| Formula | System | Theory | Remark | Result |
|---|---|---|---|---|
| hydrogenated amorphous silicon-carbon alloy (a-SiC:H) with 42 at.% H (model composition Si<sub>40</sub>C<sub>44</sub>H<sub>60</sub>) | one HF molecule, bottleneck of one cell, d(center–nearest atom) = 1.68 Å in the unperturbed host, guest–host d<sub>min</sub> = 1.30 Å for H···H | PBE0-D3(BJ) on r²SCAN+rVV10 geometries | not checked against measurements; the glass is a bond-switching model | permeation activation energy E<sub>P</sub> (maximum along the most favorable pathway through the glass, measured from the free gas) 0.31 eV; migration energy E<sub>m</sub> (deepest site to the peak of the lowest-barrier path across the glass) 0.69 eV |
| glassy phosphosilicate network of composition Si<sub>32</sub>P<sub>4</sub>O<sub>74</sub> with 0.125 P atoms per Si | one NO molecule | rev-vdW-DF2 on r²SCAN+rVV10 geometries | not checked against measurements; the glass is a bond-switching model; the search can miss sites where the gas takes an electron or reacts | median permeation activation energy E<sub>P</sub> (5 cells, maximum along the most favorable pathway through the glass, measured from the free gas) 0.74 eV; activation energy for diffusion, from the most stable site to the top of the easiest path through the glass (median of 5 cells) 1.05 eV |
| amorphous HfSiO4 | one H2 molecule, at one cell's bottleneck, in a ring of 3 Hf, 2 Si and 5 O atoms, centred 2.06 Å from the nearest atom of the undisturbed glass, closest contact H to O 2.22 Å | r²SCAN+rVV10 | not checked against measurements; a learned potential made the glass; the top is approximate, as no saddle converged | permeation activation energy E<sub>P</sub> (maximum along the most favorable pathway through the glass, measured from the free gas) 0.55 eV; migration energy E<sub>m</sub> (deepest site to the peak of the lowest-barrier path across the glass) 0.71 eV; ΔE<sub>ZPE</sub> for the barrier to permeation 0.14 eV |
| amorphous SiO2 of low density | one Cl2 molecule, at one cell's bottleneck, in a ring of 10 Si and 10 O atoms, centred 2.78 Å from the nearest atom of the undisturbed glass, closest contact Cl to O 2.86 Å | r²SCAN+rVV10 | not checked against measurements; the glass is a bond-switching model | permeation activation energy E<sub>P</sub> (maximum along the most favorable pathway through the glass, measured from the free gas) -0.08 eV; migration energy E<sub>m</sub> (deepest site to the peak of the lowest-barrier path across the glass) 0.43 eV; ΔE<sub>ZPE</sub> for the barrier to permeation 0.02 eV |